Simulation summary

| Formula | Case | Theory | Remark | Length of the shortest oxygen–hafnium bond [Å] | Maximum bond distance r$_{max}$(O–Hf) [Å] | d(O–Ta_ads) [Å] |
|---|---|---|---|---|---|---|
| hydroxylated monoclinic HfO2(001), with 7.6 bridging OH per nm² | surface O atom (bonded to 2 Hf, and to Ta of the adsorbate; 0.6 Å below the adsorbate-free surface's top heavy atom; one of 2 alike) beside the adsorbed product of the step O-H* + Ta(NtBu)(NEt2)3 → O-Ta(NtBu)(NEt2)2* + HNEt2, coverage 0.95 per nm² | r2SCAN+rVV10 | the product may have lower forms | 2.03 | 2.12 | 2.16 |